## silver ad-atom on a free-standing single sheet of hexagonal BN
HSE06 results
remark: the electrons may not be bound; such values missed their lab check
(0/-) acceptor level above the valence band: 4.88 eV
vacuum-aligned ε(0/-1): -1.69 eV

## Ag_In in free-standing monolayer InSe
r2SCAN+rVV10 + SOC results
remark: such values missed their lab check
(2+/+) double donor level above the valence band: -0.73 eV
(2+/+) double donor level below the conduction band: 2.77 eV
vacuum-aligned ε(+2/+1): -6.97 eV
(+/0) donor level above the valence band: -0.18 eV
(+/0) donor level below the conduction band: 2.23 eV
vacuum-aligned ε(+1/0): -6.42 eV